DFT results

PBEsol+D3(BJ) gives ordered ZnS$_{0.5}$Se$_{0.5}$ [Cm] (remark: doubtful: it includes the strain energy of another functional's geometry) an energy difference ΔE with respect to the Pm ordered configuration of 2.045 meV/atom. optB88-vdW gives Y$_2$CuAgSe$_4$ [C2/m] (C2/m-ordered, unlike-pair fraction 0%) (remark: doubtful: it includes the strain energy of another functional's geometry) an energy difference ΔE with respect to the Pm ordered configuration of 5.242 meV/atom. BEEF-vdW gives Fe2S3N [Cc] (remark: doubtful: it includes the strain energy of another functional's geometry) an energy difference ΔE with respect to the Pm ordered configuration of -36.55 meV/atom. vdW-DF3-opt1 predicts that InBiSb$_2$S$_3$Te$_3$ [Cm] (Cm-ordered, unlike-pair fraction 100%) (remark: doubtful: it includes the strain energy of another functional's geometry) has an energy difference ΔE with respect to the Pm ordered configuration of -5.014 meV/atom. PBEsol predicts that NaLa2TlSe3S [C2/m] (C2/m order with 42% unlike pairs) has an energy difference ΔE with respect to the Pm ordered configuration of 4.392 meV/atom. HSE06 predicts that La$_2$Fe$_2$SiGe$_3$ [P1] (remark: doubtful: it includes the strain energy of another functional's geometry) has an energy difference ΔE with respect to the Pm ordered configuration of 35.53 meV/atom. HSE12s gives Na$_2$MgZrSeS$_3$ [C2/m] (C2/m-ordered, unlike-pair fraction 44%) (remark: doubtful: it includes the strain energy of another functional's geometry) an energy difference ΔE with respect to the Pm ordered configuration of -0.130 meV/atom. SCAN+rVV10 predicts that Ba2Zn2Se3S [P1] (remark: doubtful: it includes the strain energy of another functional's geometry) has an energy difference ΔE with respect to the Pm ordered configuration of 1.786 meV/atom. BEEF-vdW predicts that Mo2Se3Te [Cm] (remark: doubtful: it includes the strain energy of another functional's geometry) has an energy difference ΔE with respect to the Pm ordered configuration of 23.61 meV/atom. HSE06 predicts that Ba$_2$Pd$_2$SeS$_3$ [Ima2] has an energy difference ΔE with respect to the Pm ordered configuration of -1.567 meV/atom. optB88-vdW predicts that VMo$_3$B$_4$ [Cmc2$_1$] (Cmc21-ordered, unlike-pair fraction 40%) (remark: doubtful: it includes the strain energy of another functional's geometry) has an energy difference ΔE with respect to the Pm ordered configuration of 3.283 meV/atom. r2SCAN gives ZnInGaSnN4 [Amm2] (Cm order with 50% unlike pairs) an energy difference ΔE with respect to the Pm ordered configuration of 19.15 meV/atom. B1WC gives Ga4TeSe3 [Cm] (remark: doubtful: it includes the strain energy of another functional's geometry) an energy difference ΔE with respect to the Pm ordered configuration of -4.410 meV/atom. HSE06+D3 predicts that In$_3$GaTeSe$_2$S [P1] has an energy difference ΔE with respect to the Pm ordered configuration of 9.426 meV/atom. HSE06 gives In$_3$GaAl$_2$Sb$_6$ [Cm] (Cm-ordered, unlike-pair fraction 67%) an energy difference ΔE with respect to the Pm ordered configuration of 0.263 meV/atom. AM05 gives Cs4Pd2Te3Se [C2/m] (Cm order with 0% unlike pairs) (remark: doubtful: it includes the strain energy of another functional's geometry) an energy difference ΔE with respect to the Pm ordered configuration of 1.719 meV/atom. HSE06 gives Hf3ZrO8 [P-1] an energy difference ΔE with respect to the Pm ordered configuration of -0.175 meV/atom. HSE06 gives ordered MoS$_{0.5}$Se$_{1.5}$ [Cm] (remark: doubtful: it includes the strain energy of another functional's geometry) an energy difference ΔE with respect to the Pm ordered configuration of 15.37 meV/atom. HSE06 predicts that SrCa$_3$SiGe [Pmc2$_1$] (remark: doubtful: it includes the strain energy of another functional's geometry) has an energy difference ΔE with respect to the Pm ordered configuration of 0.454 meV/atom. PBE0 predicts that BaSrH$_2$Br$_4$ [P1] (P1-ordered, unlike-pair fraction 67%) (remark: doubtful: it includes the strain energy of another functional's geometry) has an energy difference ΔE with respect to the Pm ordered configuration of 1.500 meV/atom. HSE06 gives SrCaAgMg [Cm] (remark: doubtful: it includes the strain energy of another functional's geometry) an energy difference ΔE with respect to the Pm ordered configuration of 1.101 meV/atom. r²SCAN+rVV10 gives Pb3GeSe4 [R-3m] an energy difference ΔE with respect to the Pm ordered configuration of -6.565 meV/atom. HSE06 gives RhNiSi3Ge [P2/m] (remark: doubtful: it includes the strain energy of another functional's geometry) an energy difference ΔE with respect to the Pm ordered configuration of 15.75 meV/atom. MACE-MPA-0 (machine-learned potential) gives MgZnO2 [Cm] an energy difference ΔE with respect to the Pm ordered configuration of 2.122 meV/atom. PET-OMAD-S (machine-learned potential) gives Pt2S3Te [C2/m] (remark: doubtful: it includes the strain energy of another functional's geometry) an energy difference ΔE with respect to the Pm ordered configuration of -4.766 meV/atom. MS-B86bl predicts that Na2Sb2SeS3 [R-3m] (remark: doubtful: it includes the strain energy of another functional's geometry) has an energy difference ΔE with respect to the Pm ordered configuration of 3.453 meV/atom. HSE06 gives Ba$_2$SrCaSe$_3$S [C2/m] (C2/m-ordered, unlike-pair fraction 42%) an energy difference ΔE with respect to the Pm ordered configuration of -0.039 meV/atom. optB88-vdW predicts that PdPtNi$_2$Si$_4$ [P1] (P1-ordered, unlike-pair fraction 33%) (remark: doubtful: it includes the strain energy of another functional's geometry) has an energy difference ΔE with respect to the Pm ordered configuration of -1.303 meV/atom. HSE06 gives TaV$_3$Co$_4$Ge$_4$ [Cm] (remark: doubtful: it includes the strain energy of another functional's geometry) an energy difference ΔE with respect to the Pm ordered configuration of 3.930 meV/atom. optB88-vdW gives RbCrSnSe$_4$ [P1] (P1-ordered, unlike-pair fraction 67%) (remark: doubtful: it includes the strain energy of another functional's geometry) an energy difference ΔE with respect to the Pm ordered configuration of 3.271 meV/atom. LDA predicts that K$_2$MgZrSe$_3$S [C2/m] (C2/m-ordered, unlike-pair fraction 50%) (remark: doubtful: it includes the strain energy of another functional's geometry) has an energy difference ΔE with respect to the Pm ordered configuration of 14.27 meV/atom. HSE06 gives Co$_2$Cu$_2$In$_2$BiSb [P1] (P1-ordered, unlike-pair fraction 67%) (remark: doubtful: it includes the strain energy of another functional's geometry) an energy difference ΔE with respect to the Pm ordered configuration of -3.849 meV/atom.